Calculated properties

Formula	Symmetry	Functional	Hyperbolic window width [eV]	Average interband contribution to Im(ε) in the 800–2500 nm range
Pd3InSb2	P21/m	DFT (r2SCAN)	0.00	44
HfTiNbAu	P4mm	DFT (r2SCAN)	0.00	39
Sc6Ag5In	Cmmm	DFT (r2SCAN)	0.00	18
tetragonal Sr2Au4GaAl3	#115	DFT (r2SCAN)	0.00	47
rhombohedral MgMnPt4Al2	#166	DFT (r2SCAN)	0.00	18
Y3Pd4Ga2	C2/m	DFT (r2SCAN)	0.00	44
orthorhombic EuIrIn4	#63	DFT (r2SCAN)	0.00	48
tetragonal Co8Ga	#139	DFT (r2SCAN)	0.00	47
monoclinic Ag2Zn5Ga4	#12	DFT (r2SCAN)	0.00	86
monoclinic La3U2Tc4	#12	DFT (r2SCAN)	0.00	53
monoclinic Y6PtSe3S2	#12	DFT (r2SCAN)	0.00	27
RhCu2	P-3m1	DFT (r2SCAN)	0.00	46
Y3Mg3PtCuGa	P-6	DFT (r2SCAN)	0.00	35
tetragonal Sr4CdTl3	#139	DFT (r2SCAN)	0.00	27
Sc5AsSe4	Immm	DFT (r2SCAN)	0.00	2.5
tetragonal WNi9Ge2	#123	DFT (r2SCAN)	0.00	51
Y3Ru3Ga	Cmcm	DFT (r2SCAN)	0.00	38
tetragonal Ti3CoPd2	#123	DFT (r2SCAN)	0.00	42
hexagonal Ca3Au2In3	#189	DFT (r2SCAN)	0.00	38
tetragonal Zr5Cu4Al	#123	DFT (r2SCAN)	0.00	39
orthorhombic SrPt3Al5	#63	DFT (r2SCAN)	0.00	37
trigonal Ni2GaTe3	#164	r2SCAN+rVV10	0.00	46
Ti2VRh	P4/mmm	DFT (r2SCAN)	0.00	47
BaRuAsF	P4/nmm	DFT (r2SCAN)	0.23	3.9
Sr3Zn3Ga2	Cmcm	DFT (r2SCAN)	0.00	31
orthorhombic BaPdAl2	#63	DFT (r2SCAN)	0.00	30
monoclinic Nb2V3W2	#12	DFT (r2SCAN)	0.00	51
hexagonal HoRh3B2	#191	DFT (r2SCAN)	0.00	32
tetragonal VAu3	#123	DFT (r2SCAN)	0.00	37
tetragonal V2Rh9Ir	#123	DFT (r2SCAN)	0.00	97
orthorhombic Y3Sc	#44	DFT (r2SCAN)	0.00	26
tetragonal Rh2Ir	#139	DFT (r2SCAN)	0.00	69